Calculated properties

Sr₄CaZn [P4/mmm] by PET-MAD-S 1.6 (machine-learned potential) (remark: without LO-TO splitting) → ω_max(Γ) 131 cm-1
MgHg2S3 [Cmc21], Br substituting for S (next to 3 Hg and 1 Mg), 1 in 18 by r2SCAN → lattice constant a 12.44 angstrom, b 7.199 angstrom, cell parameter along the c axis 6.818 angstrom, average nearest-neighbor distance at the 4-coordinate dopant site 2.942 angstrom, atomic volume change ΔΩ/Ω0 2.451 %